First-principles data

With PBEsol, we obtain for InBN<sub>2</sub> (space group P3m1, #156) (external pressure of 4 GPa) (remark: doubtful) an orientationally averaged electronic relative permittivity ε<sub>r</sub>,∞ of 8.015. Calculations on SiSSe (space group P3m1, #156) (+2.25% shear, axes [1-100] and [0001]) with LDA yield an orientationally averaged electronic relative permittivity ε<sub>r</sub>,∞ of 8.992 and a n<sub>∞</sub> (orientational average) of 2.999.